Q: What does MACE-MPA-0 (machine-learned potential) give for NbTi3C4 (niobium titanium carbide) [R-3m]?
A: The cell volume per atom is 10.5 Å3/atom.

Q: What does PBEsol give for LiBe2SnGe [P4/nmm] (on the lattice of LiBe2PbGe) (remark: doubtful)?
A: The density of states N(E) averaged over approximately EF ± 0.2 eV is 0.172 states/eV per atom.

Task: estimate the r2SCAN result for the Nb-Mn-Co compound Nb2MnCo3 [P6_3/mmc].
Answer: density of states N(E) averaged over approximately EF ± 0.4 eV 1.223 states/eV per atom, spin polarization around the Fermi energy -1.35 % and maximum spin magnetic moment on a single atom 2.806 μ_B

Q: What does MACE-MPA-0 (machine-learned potential) give for Heusler Ni2MgIn [Fm-3m]?
A: The heat of formation is -0.20 eV per atom.

Q: What does PBEsol give for PdNi3Ge2Si2 [Pm] (+0.8% biaxial strain in the (100) plane)?
A: The density of states N(E) averaged over approximately EF ± 0.2 eV is 0.287 states/eV per atom and the direction-averaged in-plane stress σip (positive for tension) is 1.951 GPa.

Task: estimate the PET-OMAD-S (machine-learned potential) result for Lu2Ni12P7 (lutetium nickel phosphide) [P-6] ((0001) biaxial strain, ε∥ = +4.5%, ε⊥ = 0).
Answer: total energy per atom referenced to zero strain 55.31 meV/atom and direction-averaged in-plane stress σip (positive for tension) 14.79 GPa

Q: What does PBE+D3(BJ) give for Hf2ZrS6 [R-3] (+0.75% biaxial strain in the (0001) plane)?
A: The unit-cell edge length a is 6.299 Å, the lattice constant c is 17.18 Å, the mass per unit volume is 5.406 g/cc, the average distance from each atom to its closest neighbor is 2.543 Å, the d_min(Hf–first shell) is 2.541 Å and the maximum first-shell Hf–neighbour separation r_max is 2.541 Å.

Task: estimate the PET-MAD-S 1.6 (machine-learned potential) result for ordered Hf0.5Ti0.5N [P-6m2].
Answer: elastic modulus C44 154.8 GPa, Hill-averaged Poisson ratio 0.182, longitudinal wave velocity of the polycrystalline aggregate 6.960 km/s, S-wave velocity of the polycrystalline material 4.340 km/s and Debye temperature from elastic wave velocities 649.9 K

Q: What does PBE+U give for Fe2SeO6 [P321]?
A: The magnetic moment per atom is 0.00 μB per atom.

Q: What does r2SCAN give for TiVO4 [Pnc2] (-3% uniaxial strain along [001], other dimensions held)?
A: The density of states N(E) averaged over approximately EF ± 0.4 eV is 0.265 states/eV per atom, the spin polarization around the Fermi energy is 99.71 %, the maximum spin magnetic moment on a single atom is 1.015 μ_B, the total energy per atom referenced to zero strain is 11.50 meV/atom and the longitudinal stress in uniaxial tension (+) or compression (−) is -11.92 GPa.

Task: estimate the MACE-MPA-0 (machine-learned potential) result for Pd3Ni5Si8 (palladium nickel silicide) [Pm] ((010) biaxial strain, ε = -1.5%).
Answer: cell volume per atom 13.1 Å3/atom

Task: estimate the PBE result for ordered In0.25Al0.75N [P3m1] (at p = 8 GPa).
Answer: orientationally averaged effective hole mass (harmonic average) 0.754 m₀